Calculated properties

With a learned potential, on a structure that the potential relaxed and DFT didn't, we obtain for BiFePbS4 (P-1) a volume of the MLFF-optimized structure without DFT optimization of 24.78 Å^3/atom, an E_f (MLIP energy and geometry, not DFT-relaxed) of -0.361 eV/atom and a machine-learned force field energy above the hull of competing phases (MLFF-optimised geometry, not optimised by DFT) of 115 meV/atom.